First-principles data

Heusler Fe2MnSi, Co_Mn, 1 in every 8 substituted; DFT (PBEsol); near-Fermi-level density of states (DOS, window half-width ≈ 0.4 eV) 0.899 states/eV per atom; spin polarization ratio near the Fermi energy 63.37 %; M_tot per cell 22.99 Bohr magnetons; largest single-site spin moment (m_max) 2.350 Bohr magnetons